DFT results

monoclinic CuAgSi4P6 (space group Cm) by SevenNet-l3i5 (machine-learned potential) → incompressibility 79 GPa